[GGA-PBEsol] SrNb₂C₂ [P2/m]: electronic DOS in a window of about ±0.2 eV centered on the Fermi energy = 0.579 states/eV per atom